Computed values

compound, system, method, remark, Arrhenius activation energy for molecular desorption (400 °C) [eV], log10(k_des/s⁻¹) for molecular desorption at 250 °C, log10(k_des/s⁻¹) for molecular desorption at 400 °C
a-SiO2 slab with 4.1 surface OH per nm², "MoO2Cl2 adsorbed on a full inhibitor layer of trimethoxy(propyl)silane (bound by Si(nPr)(OMe)3 + H* → SiC5H13O2* + CH4O; 2.8 per nm²), less one molecule per cell,, supercell area of 1.45 nm²", transition-state theory on rev-vdW-DF2//r2SCAN+rVV10, not checked against measurements; one patch of a glass that a learned potential made; the slab has a lower form; with estimated vibrations, 0.65, 11.3, 12.7